C_Si substitution at the CSL Σ5 (310)[001] symmetric tilt boundary in CaF2-structured NiSi2, one solute atom per 0.92 nm² by RPBE (remark: not checked against measurements) => solute segregation energy to the energetically preferred site from a substitutional site in bulk NiSi2 (negative if bound) -1.89 eV
Ni substituting for Si at the metastable form of the coincidence interface of Si-terminated NiSi2(111) with N-terminated TiN(111), substituting for Si 1.9 Å from the interface plane, one antisite atom per 0.88 nm², matched at 7:12 surface cells, rotated by 10.9°, TiN strained by -2.8% and -2.8% by r2SCAN meta-GGA (remark: not checked against measurements; an idealized interface, with no sites tried inside the TiN; the clean interface may be only metastable) => impurity segregation energy with respect to a substitutional lattice site in bulk NiSi2 (negative if bound) 0.61 eV